Simulation summary

Within r2SCAN with semicore states, an O atom (bonded to 2 In, 1 Ga and 1 Zn at 1.85 to 2.29 Å) in amorphous InGaZnO$_4$ cooled from the melt at 3 K/ps (defect-free, quenched sample 2) (remark: such values missed their lab check; a learned potential made the glass) is found to have a quadrupole coupling C_Q of ¹⁷O of 4.41 MHz.